{"formula": "CrAl", "sg": "Pnma", "xc": "MGGAC", "remark": "doubtful", "maximum local spin moment [Bohr magnetons]": 2.676}
{"formula": "ScAu4Zn3", "sg": "P4/mmm", "case": "neutral Zn vacancy (site 3 of 3), 32-atom cell, from the pure elements", "xc": "r2SCAN meta-GGA", "ΔEf [eV]": 0.54}